Calculated properties

uncovered (111) face of copper, C atom (in C2H5S; bonded to 3 H and C) of the adsorbed product of the step EtSH → SEt* + H* (EtSH dissociates at a bond to H), θ = 1.14 nm⁻² | r2SCAN+rVV10 (remark: the product may have lower forms) | shortest bond length C-H: 1.09 Å | longest bond length C-H: 1.10 Å | bond length C-C: 1.51 Å | height above the adsorbate-free surface's top heavy atom: 3.4 Å
amorphous Al₂O₃ bearing 7.2 OH groups per square nanometer, C atom (in C2H5; bonded to 3 H and C) of reacted ZnEt2 (split into C2H5Zn (on O) and C2H5 (on Al)), θ = 0.45 nm⁻² | r2SCAN+rVV10 (remark: one small patch, and a learned potential made the glass; the surface is metastable, as it has a lower form; other products may be lower) | shortest bond length C-H: 1.09 Å | longest bond length C-H: 1.10 Å | bond length C-C: 1.53 Å | height above the adsorbate-free surface's top heavy atom: 0.9 Å